Simulation summary

Within BEEF-vdW, Pt₂Co₄Ir (R3m, no. 160) is found to have a density of states within about 0.2 eV of the Fermi level of 1.149 states/eV per atom, a spin polarisation near the Fermi level of -29.64 % and a largest spin moment on one atom of 1.788 μB.

RhLaSi₂ (Cmcm, no. 63) was studied in DFT-LDA, where its density of states within about 0.2 eV of the Fermi level equals 0.560 states/eV per atom.

Within r2SCAN+rVV10, Cd2SeTe (P4/nmm) is found to have a formation energy of -0.5 eV per atom.

Al₄Co₈Nb₃Ta (Pm3̄m, no. 221) was studied in MACE-MPA-0 (machine-learned potential), where its shear modulus (Hill average) equals 66.23 GPa, its Young's modulus (Hill average) equals 180.3 GPa, its elastic constant C11 equals 254.5 GPa, its elastic constant C12 equals 198.0 GPa, its elastic constant C44 equals 115.8 GPa and its Poisson's ratio (Hill average) equals 0.361.

Within rSCAN, Al₃Ni₄Ta (P4/mmm, no. 123) is found to have a density of states within about 0.2 eV of the Fermi level of 0.624 states/eV per atom.

Within r2SCAN meta-GGA, TlMgO₆Br (P3̄1c, no. 163) is found to have an energy relative to the P312 order of -17.74 meV/atom.

Within vdW-DF2, In₇P₂As₃Sb₂ (Cm, no. 8) (remark: doubtful: it includes the strain energy of another functional's geometry) is found to have a formation energy of -0.1 eV per atom.

Within HSE06 hybrid DFT, Ag₃Pt₂Sc₂Hf (Amm2, no. 38) (under an applied pressure of 20 GPa) is found to have a volume of 17 Å³ per atom.

B2 RuGa (Pm-3m) (+0.75% biaxial strain in the (001) plane) was studied in r2SCAN meta-GGA, where its density of states within about 0.2 eV of the Fermi level equals 0.847 states/eV per atom, its mean Fermi velocity equals 5.044 10⁵ m/s, its energy relative to the unstrained cell equals 1.415 meV/atom and its mean in-plane stress, positive in tension equals 2.319 GPa.

Within r2SCAN meta-GGA, Zr3NbTi2Ge4 (Amm2) (+1.6% biaxial strain in the (100) plane) is found to have a reflectance at 589 nm of 49.34 %, a refractive index at 589 nm of 3.385, an extinction coefficient at 589 nm of 2.738, a refractive index at 193 nm of 2.079 and an extinction coefficient at 193 nm of 2.636.

Within TASK, TiZr3S4Se4 (P3m1) is found to have a computed band gap of 0.8 eV.

orthorhombic AgCNS (Pnnm, no. 58) (uniaxially strained by +2% along [001]) was studied in TASK, where its computed smallest direct gap equals 3.722 eV.